According to RPBE//r2SCAN+rVV10, the reaction Ga* + HCOOH(g) → Ga(HCOO)* + H* (on O) at a top Ga atom (originally bonded to 3 O) on bare beta-Ga2O3(010) (lateral cell area of 1.37 nm²) (remark: not checked against measurements; the surface is metastable, as it has a lower form) has a reaction energy for uptake of the ligand of -2.28 eV.

According to r2SCAN+rVV10, the reaction Al* + F* + HBr(g) → AlBr* + HF(g) at a top Al atom (originally bonded to 2 O and 2 F) on amorphous Al2O3 with 7.2 F per nm² (1.11 nm² cell) (remark: not checked against measurements; one patch of a glass that a learned potential made; the surface is metastable, as it has a lower form) has a reaction energy for uptake of the ligand of 0.25 eV.